Computed values

bare Si0.5Ge0.5(100), with buckled dimers (p(2×2)), reaction Si2H6 → SiH2(SiH3)* + H*, 1.22 nm² cell; optB88-vdW//r2SCAN+rVV10 (remark: not checked against measurements; one random arrangement of the alloy); ΔEr for forming the adsorbed products from the non-interacting reactants -1.61 eV
a-InGaZnO (In:Ga:Zn = 5:1:3), O atom (bonded to 2 In, 1 Ga and 1 Zn; 2.79 Å from the defect) at an O vacancy (charge +2; the missing O was bonded to 2 In and 1 Zn; nearest metals Zn at 2.0 Å, In at 2.4 Å, In at 2.5 Å, In at 3.4 Å and In at 3.5 Å); r2SCAN meta-GGA (remark: such values missed their lab check; a learned potential made the glass); ¹⁷O quadrupole coupling C_Q (eQV_zz/h) 3.76 MHz; electric-field-gradient (EFG) asymmetry η 0.55